Computed values

Cd2ZnS2Te (space group Imm2), (010) surface plane, 8.4 Å slab
functional: r²SCAN
ionization potential: 5.32 eV